Computed values

Crystal & Case & Method & Remark & log10 of the uptake rate ratio of Si$_3$N$_4$ to SiO$_2$ at 150 °C & log10 of the uptake rate ratio of Si$_3$N$_4$ to SiO$_2$ at 250 °C & log10 of the uptake rate ratio of Si$_3$N$_4$ to SiO$_2$ at 350 °C \\
\hline
a-Si$_3$N$_4$ (4.3 NH$_2$/nm², 4.3 NH/nm²) vs. a-SiO$_2$ (4.1 OH/nm²) & initial uptake of tetrakis(dimethylamido)molybdenum with no inhibitor, 10 Pa precursor partial pressure & transition-state theory on HSE06-D3(BJ)//r²SCAN+rVV10 (no better than guessing on published processes) & r2SCAN+rVV10 missed its lab check on sticking probabilities; first steps on ideal surfaces, not a film's selectivity; one patch of a glass that a learned potential made; the reference surface relaxed to a lower form; the slab has a lower form; this approach missed its lab check on selectivity; uptake on SiO2 may be too high & -4.6 & -5.0 & -5.3 \\